Computed values

crystal, space group, system, method, remark, highest Γ-point phonon frequency [cm^-1], observed
MgGa2SiN4, I-42m, -, PET-OMAD-S (machine-learned potential), without LO-TO splitting, 782, -
rhombohedral HgMoF6, R-3m, -, SevenNet-0 (machine-learned potential), without LO-TO splitting, 633, -
tetragonal PbSr3S4, P4/mmm, -, HSE06, without LO-TO splitting, 244, -
trigonal SnBi4O7, P-3m1, -, rVV10, without LO-TO splitting, 363, -
tetragonal Co4Zn, I4/m, under 4 GPa pressure, r²SCAN, without LO-TO splitting, 280, -
Pt2NiGa, P4/mmm, +6.75% shear strain between [001] and [100], PBEsol, without LO-TO splitting, 258, -
Al2Sc3N5, C2/m, -, PBEsol, without LO-TO splitting, 718, -
white tin (Sn), -, (110)-plane biaxial strain: +2%, GFN1-xTB (tight binding), without LO-TO splitting, 204, "unstrained Sn (β-Sn, I41/amd): highest zone-centre phonon = 132.5 cm⁻¹ (Γ5 mode, neutron scattering)"
rhombohedral ordered GeS0.2Te0.8, R-3m, -, PBEsol, without LO-TO splitting, 205, -
rhombohedral Ca2SbI, R-3m, -, r²SCAN, without LO-TO splitting, 207, -
In4Sb3P, Cm, -, BEEF-vdW, without LO-TO splitting, 260, -
rhombohedral CaGeTe2, R-3m, under 1 GPa pressure, PBEsol, without LO-TO splitting, 201, -
rhombohedral Li7TaO6, R3, -, r²SCAN, without LO-TO splitting, 757, -
orthorhombic Fe3CoNi2, Pmmm, -, PET-OMat-S (machine-learned potential), without LO-TO splitting, 286, -
CdHgZn2S4, Cm, -, r²SCAN, without LO-TO splitting, 317, -
monoclinic AgZnGaSe3, Cm, -, r²SCAN, without LO-TO splitting, 267, -
tetragonal Ba2Ag2SeTeBr2, P4mm, -, PET-MAD-S 1.6+D3(BJ) (machine-learned potential), without LO-TO splitting, 159, -
CdI2-type GeI2, P-3m1, +1.5% biaxial strain in the (0001) plane, r²SCAN+rVV10, without LO-TO splitting, 169, -
cubic Rb2AgInF6, Fm-3m, -, PBEsol, without LO-TO splitting, 491, -
tetragonal Cd2AsI, I-42d, -, r²SCAN, without LO-TO splitting, 246, -
monoclinic PbZn3Se2Te2, Cm, at the lattice parameters of CdZn3Se2Te2, PBEsol, without LO-TO splitting, 227, -
ZrTa3Si4Te4, I4mm, -1.2% biaxial strain in the (001) plane, r²SCAN+D3(BJ), without LO-TO splitting, 456, -
tetragonal AgAu5In2, I4/mmm, -, PBEsol, without LO-TO splitting, 153, -
cubic TiRh7, Fm-3m, (001)-plane biaxial strain: +3%, PBEsol, without LO-TO splitting, 248, -
tetragonal LaTiPt2Zn, I-4m2, (100)-plane biaxial strain: +1.5%, r²SCAN, without LO-TO splitting, 224, -
tetragonal ordered InAs0.4Sb0.6, I-4m2, -, r²SCAN, without LO-TO splitting, 204, -
CsK4H5, C2/m, -0.5% biaxial strain in the (001) plane, r²SCAN, without LO-TO splitting, 771, -
tetragonal Li2GaBS4, I-4, at the lattice parameters of Li2ScBS4, r²SCAN, without LO-TO splitting, 564, -
Hg3SSe2, P3m1, on the lattice of Cd3SSe2, MACE-MPA-0 (machine-learned potential), without LO-TO splitting, 250, -
cubic Fe3Si, Fm-3m, "uniaxial strain ∥ [110]: -3.6%, transverse dimensions constant", MACE-MPA-0 (machine-learned potential), without LO-TO splitting, 340, -
rhombohedral Sr2PtAl, R3m, under uniaxial strain of +2% in the [11-20] direction, optB88-vdW, without LO-TO splitting, 291, -
hexagonal Co4PtNi, P6/mmm, under 3 GPa pressure, r²SCAN, without LO-TO splitting, 299, -